Crystal; Symmetry; Case; Method; Remark; Substitution energy E_sub [eV]
MgZrNi2Bi2; Fdd2; Ta substituting for Zr, 1 in 4; HSE06; doubtful: it includes the strain energy of another functional's geometry; 2.3
Ti2MnIr2NiAl2; P-4m2, no. 115; Au atom occupying an Ir lattice site (Au_Ir) (site 1 of 2), 1 in every 8 substituted; PET-OMat-S (machine-learned potential); -; 1.8
HfZr3WC5; R3m; Nb substituting for Hf, 1 in 4; r²SCAN; doubtful: the cells may differ in a second way, such as a distortion that only some of them made, so their differences needn't come from the stated change; 0.8
Hf3ZrO; Pm-3m, no. 221; S atom occupying an O lattice site (S_O), 1 in every 8 substituted; LDA; doubtful: it includes the strain energy of another functional's geometry; 3.7
BaCu2InS4; I-42m; Al substituting for In, 1 in 4; GGA-PBEsol; -; -1.3
Ga7AlN5As3; P1, no. 1; P atom occupying a N lattice site (P_N) (site 3 of 5), 1 in every 10 substituted; HSE06; doubtful: it includes the strain energy of another functional's geometry; -0.1
Hf4C2AsTe; P-6m2, no. 187; Zr atom occupying a Hf lattice site (Zr_Hf) (site 1 of 2), 1 in every 16 substituted; r²SCAN; -; -0.2
TiCo4Cu; F-43m, no. 216; Pt atom occupying a Cu lattice site (Pt_Cu), 1 in every 4 substituted; GGA-PBEsol; -; -1.0
Zr3Ti2NbN6; P3m1, no. 156; Sb atom occupying a Nb lattice site (Sb_Nb), 1 in every 4 substituted; HSE06; -; 6.4
Sc4Ru2NiGa; R-3m, no. 166; Ti atom occupying a Sc lattice site (Ti_Sc) (next to 3 Ga, 1 Ni, 4 Ru and 6 Sc), 1 in every 16 substituted; r2SCAN+rVV10; -; 0.1
BaPbTa2O6; Cmmm, no. 65; N atom occupying an O lattice site (N_O) (6-fold site), 1 in every 18 substituted; GGA-PBEsol; -; 2.0
Zn2SSe; Pm; N substituting for Se (site 2 of 4), 1 in 8; GGA-PBEsol; -; 2.7